ordered GaP$_{0.75}$Sb$_{0.25}$ (space group I$\bar{4}$2m, tetragonal), neutral gallium-on-phosphorus antisite defect (site 2 of 2), relative to the pure elements, supercell of 32 atoms by GGA-PBEsol (remark: doubtful) => formation energy 1.74 eV
In2Al2N3P (space group Pm), neutral N vacancy (site 1 of 3), under -2.4% of biaxial strain in the (001) plane (on the ordered crystal's own axes), 32-atom cell, from the pure elements by MACE-MPA-0 (machine-learned potential) => formation energy -0.68 eV
Ca3Mg3In8 (space group C2/m), neutral Mg-on-Ca antisite (17-fold site), 28-atom cell, from the pure elements by GAM (remark: doubtful: it includes the strain energy of another functional's geometry) => formation energy 1.18 eV
hexagonal CuS, neutral copper vacancy defect (3-fold site), 36-atom cell, S-rich growth conditions by HSE06 (remark: doubtful: it includes the strain energy of another functional's geometry) => formation energy 0.93 eV
NbTiHf$_2$Si$_8$ (space group C222, orthorhombic), neutral silicon vacancy defect (next to 2 Hf, 9 Si and 3 Ti), relative to the pure elements, supercell of 36 atoms by HSE06 (remark: doubtful: it includes the strain energy of another functional's geometry) => formation energy 2.34 eV
InPd$_{14}$Zr (space group P4/mmm, tetragonal), neutral palladium vacancy defect (site 5 of 5), relative to the pure elements, supercell of 32 atoms by r²SCAN+SOC (remark: doubtful: it includes the strain energy of another functional's geometry) => formation energy 1.38 eV
Fe2Co (space group I4/mmm), neutral Co vacancy, 27-atom cell, Co-rich by r²SCAN+rVV10 (remark: doubtful: it includes the strain energy of another functional's geometry) => formation energy 2.46 eV
AlAu$_3$Pd (space group C2/m, monoclinic), neutral nitrogen interstitial, relative to the pure elements, supercell of 30 atoms by r²SCAN => formation energy 1.60 eV
ZnCd$_4$Mg$_2$Se$_7$ (space group R3m, rhombohedral), neutral selenium vacancy defect (site 4 of 7), relative to the pure elements, supercell of 42 atoms by r²SCAN+D4 (remark: doubtful: it includes the strain energy of another functional's geometry) => formation energy 3.24 eV
MgCa$_3$O$_4$ (space group Pmmm, orthorhombic), neutral magnesium self-interstitial, relative to the pure elements, supercell of 32 atoms by LDA (remark: doubtful: it includes the strain energy of another functional's geometry) => formation energy 5.11 eV
In6GaSb7 (space group P1), neutral Sb-on-In antisite (site 6 of 6), 28-atom cell, from the pure elements by GGA-PBEsol (remark: doubtful) => formation energy 1.35 eV
Zn$_2$HgCd$_3$Te$_6$ (space group Pm, monoclinic), neutral tellurium vacancy defect (next to 2 Cd, 1 Hg and 1 Zn), relative to the pure elements, supercell of 24 atoms by r²SCAN => formation energy 2.02 eV
ordered Zr$_{0.4}$Ti$_{0.6}$N (space group Immm, orthorhombic), neutral titanium vacancy defect (site 1 of 2), relative to the pure elements, supercell of 50 atoms by PET-OMat-S (machine-learned potential) => formation energy 2.46 eV
CaYNi2As2 (space group P-3m1), neutral As vacancy, 24-atom cell, from the pure elements by SCAN (remark: doubtful: it includes the strain energy of another functional's geometry) => formation energy 4.36 eV
Heusler InCu$_2$Ti (space group Fm$\bar{3}$m, cubic), neutral copper-on-indium antisite defect, relative to the pure elements, supercell of 32 atoms by r²SCAN => formation energy 0.26 eV
Ir$_4$La$_3$P$_4$ (space group Immm, orthorhombic), neutral nitrogen interstitial, relative to the pure elements, supercell of 33 atoms by HSE06 (remark: doubtful: it includes the strain energy of another functional's geometry) => formation energy 0.68 eV
Bi$_2$Sb$_2$S$_3$Te$_3$, neutral tellurium vacancy defect (6-fold site) in a sheet, relative to the pure elements, supercell of 20 atoms by PBEsol+D3(BJ) => formation energy 1.35 eV
Sn$_2$Ir$_2$Ba (space group I4/mmm, tetragonal), neutral tin vacancy defect, relative to the pure elements, supercell of 25 atoms by GGA-PBEsol => formation energy 2.76 eV
Sc$_3$MgO (space group Pm$\bar{3}$m, cubic), neutral magnesium-on-scandium antisite defect, relative to the pure elements, supercell of 40 atoms by OFR2 (remark: doubtful: it includes the strain energy of another functional's geometry) => formation energy 0.97 eV
Ni$_2$Pd$_4$Ge$_2$Si (space group Amm2, orthorhombic), neutral silicon vacancy defect, relative to the pure elements, supercell of 36 atoms by optB86b-vdW (remark: doubtful: it includes the strain energy of another functional's geometry) => formation energy 3.21 eV
Ga$_3$In$_4$P$_3$As$_4$ (space group Cm, monoclinic), neutral phosphorus-on-gallium antisite defect (site 1 of 3), relative to the pure elements, supercell of 42 atoms by r²SCAN => formation energy 2.57 eV
Mg2ZrPt3 (space group P4/mmm), neutral Pt vacancy (next to 4 Mg, 4 Pt and 4 Zr), 24-atom cell, from the pure elements by revTPSS (remark: doubtful: it includes the strain energy of another functional's geometry) => formation energy 2.59 eV
GaAu$_3$Sr$_2$ (space group Pmm2, orthorhombic), neutral gold vacancy defect (next to 3 Au), relative to the pure elements, supercell of 24 atoms by PET-OMAD-S (machine-learned potential) => formation energy 1.13 eV
Cs$_2$TaBr$_6$ (space group Fm-3m, cubic), neutral cesium-site vacancy, 36-atom cell, from the pure elements by HSE06 (remark: doubtful: it includes the strain energy of another functional's geometry) => formation energy 2.11 eV